Computed values

| formula | system | functional | remark | result |
|---|---|---|---|---|
| (101) face of alpha-cristobalite SiO₂ carrying 4.9 hydroxyls per square nanometre as single silanols | C atom (in C10H23MoN3; bonded to N and 3 C; one of 2 alike) of the adsorbed product of the step O-Mo(NtBu)2(NMe2)* + O → O-Mo(NtBu)2(NMeCH2)* + OH (earlier: Mo(NtBu)2(NMe2)2 binds at O-H and loses NMe2 as HNMe2), adsorbate coverage of 0.61 per nm² | PBEsol ΔSCF on r2SCAN+rVV10 geometries | its lab check passed, but had no case like this; the product may have lower forms | C 1s XPS peak position on a binding-energy scale zeroed at the adsorbate-free surface's vacuum level and calibrated with one measured line 291.28 eV |
| bare C54-TiSi2(001) | C atom (bonded to 2 H, C and Al, and to Ti of the surface) of intact adsorbed AlEt3, coverage 0.64 per nm² | RPBE ΔSCF on r2SCAN+rVV10 geometries | its lab check passed, but had no case like this; the thin slab distorts; the surface is metastable, as it has a lower form | binding energy E_b of the carbon 1s level with respect to the Fermi energy after calibration to one experimental line 284.06 eV |
| amorphous Si₃N₄ (NH₂: 4.3 nm⁻², NH: 4.3 nm⁻²) | C atom (in C7H6O; bonded to H, O and C, and to N of the surface) of reacted benzaldehyde (inserted into a surface Si-N bond), adsorbate coverage of 0.86 per nm² | PBEsol ΔSCF on r2SCAN+rVV10 geometries | its lab check passed, but had no case like this; one small patch, and a learned potential made the glass; the surface is metastable, as it has a lower form; other products may be lower | C 1s XPS peak position on a binding-energy scale zeroed at the adsorbate-free surface's vacuum level and calibrated with one measured line 291.84 eV |
| clean RuAl(110) surface | C atom (in C2H5Ga; bonded to 2 H, C and Ga) of reacted GaEt3 (split into C2H5Ga (on Al and Ru) and 2 × C2H5 (on Ru)), adsorbate coverage of 1.00 per nm² | RPBE ΔSCF on r2SCAN+rVV10 geometries | its lab check passed, but had no case like this; other products may be lower | binding energy E_b of the carbon 1s level with respect to the Fermi energy after calibration to one experimental line 283.99 eV |